According to HSE06 ΔSCF on r2SCAN+rVV10 geometries, a surface Si atom (bonded to F and 2 Si, and to F of the adsorbate; 1.5 Å below the adsorbate-free surface's top heavy atom) beside reacted hexafluorobutadiene (split into C4F5 (on Si) and F (on Si)) on Si(100)-(2×1) with the dangling bond of every dimer atom saturated by one F (coverage 0.85 × 10¹⁴ cm⁻²) (remark: its lab check passed, but had no case like this; other products may be lower) has a binding energy Eb of the silicon 2p3/2 level with respect to the vacuum level of the surface without adsorbates (calibrated to one measured line) of 108.00 eV and a Si 2p3/2 binding energy shift relative to the substrate peak of 2.28 eV.
At the r2SCAN ΔSCF on r2SCAN+rVV10 geometries level, a surface Si atom (bonded to 3 N, and to F of the adsorbate; 0.3 Å below the adsorbate-free surface's top heavy atom; one of 3 alike) beside reacted MoF6 (split into F3Mo (on N) and 3 × F (on Si)) on bare β-Si3N4(0001) (coverage 0.67 per nm²) (remark: its lab check passed, but had no case like this; the surface is metastable, as it has a lower form; other products may be lower) shows a binding energy Eb of the silicon 2p3/2 level with respect to the vacuum level of the surface without adsorbates (calibrated to one measured line) of 107.31 eV, a Si 2p3/2 binding energy shift relative to the substrate peak of 0.50 eV, a Si 2p3/2 initial-state shift vs. the substrate line of 0.32 eV and a Si 2p3/2 final-state shift vs. the substrate line of 0.18 eV.